Calculated properties

Q: What does DFT (r2SCAN) give for interstitial Co in Ba2Y2O5 in C2/m?
A: The excess volume of the cell with one added Co atom over the pristine cell is 56.8 Å3 and the Δμ_tot of the cell upon incorporation of a single Co atom is 1 μ_B.